DFT results

According to HSE, monoclinic AlHgF4 in C2/m has a volume of 16.3 Å³ per atom. At the HSE level, LiIn(CO3)2 in R-3 shows a formation energy of -1.66 eV per atom. At the r²SCAN level, rhombohedral NaCl3 in R-3m shows a static dielectric constant of 15.6. According to GGA-PBEsol, trigonal PdBiTe in P3m1 has a logarithmic mean energy of the phonons that couple of 6.6 meV, a London penetration depth without defects of 44 nm, a coherence length without defects of 283 nm, a spread of the superconducting gap over the Fermi surface of 53 % and a product of λ and the phonons' mean square energy of 66 meV².